First-principles data

Q: What does DFT-r2SCAN give for SrScBS4 in P21/m?
A: The distance to the next valence band is 0.67 eV.